DFT results

With a mean-field microkinetic model on r2SCAN+rVV10//rev-vdW-DF2 (worse than guessing on published processes), we obtain for thermal ALD of RuAl on Al-terminated RuAl(100) from RuCp2, then Al(C2H5)3 (doses: 10 Pa for 2 s then 100 Pa for 10 s, with 5 s purges) (remark: this model missed its lab check; the model has no sink for the precursor's carbon, so any that stays limits growth; no growth of RuAl; that may be false, as this functional puts deposition too far uphill; not yet steady) a net growth per cycle (GPC) of Al at 100 °C of 0.0086 atoms/nm² and a net growth per cycle (GPC) of Ru at 100 °C of 0.00 atoms/nm².